DFT results

r²SCAN gives the La₃Pd₂CuAl₃(101̄0) surface (P6̄2m) (18.8 Å thick) a N(E) within ~0.2 eV of EF of 0.625 states/eV per atom.

r²SCAN gives a neutral oxygen vacancy (site 2 of 2) in SrNb₅O₈ (P4/m) (28 atoms per supercell, pure elements as reference) an E_form of 5.93 eV.

PET-OMAD-S (machine-learned potential) predicts that vanadium-site niobium in A15 V₃Pt (Pm3̄n) (substituted fraction x = 1/24) has a substitution energy E_sub of 0.31 eV.

MVS gives oxygen-site nitrogen (site 1 of 3) in V₂O₅ (Fdd2) (N doping level: 3.33%) a net magnetic moment of the simulation cell (spin only) of 0.981 Bohr magnetons and a largest atomic spin magnetic moment of 0.594 Bohr magnetons.